We ran r2SCAN+U+rVV10 on Rb₃PbCr₂Cl₉ (C2, No. 5) and found that its magnetic moment per atom is 0.53 μB/atom.

When NaLi2Bi (Fm-3m) is calculated with r2SCAN shifted to the HSE06 gap with spin–orbit coupling, the direct optical absorption coefficient α at λ = 589 nm is 11 per μm and the ideal solar cell efficiency η (thickness L = 0.5 μm, direct absorption) is 2.8 %.